Calculated properties

When BaPd₂Au in R3̄m, #166 is calculated with DFT (r2SCAN), the barium 5d density of states at the Fermi energy per eV per barium atom is 0.24, the palladium 4d density of states at the Fermi energy per eV per palladium atom is 0.19 and the gold 5d density of states at the Fermi energy per eV per gold atom is 0.088.